When VF3 (vanadium trifluoride) in R-3c, no. 167 is calculated with rev-vdW-DF2 (remark: open d shells are described poorly without a U; only collinear orders in a small cell were searched), the net magnetic moment per f.u. is 2 Bohr magnetons and the maximum local moment m_max is 1.84 Bohr magnetons.

We ran r2SCAN+rVV10//rev-vdW-DF2 on V6O13 (hexavanadium tridecaoxide) in C2/m, no. 12 (remark: open d shells are described poorly without a U; only collinear orders in a small cell were searched) and found that its net magnetic moment per f.u. is 4 Bohr magnetons and its maximum local moment m_max is 0.95 Bohr magnetons.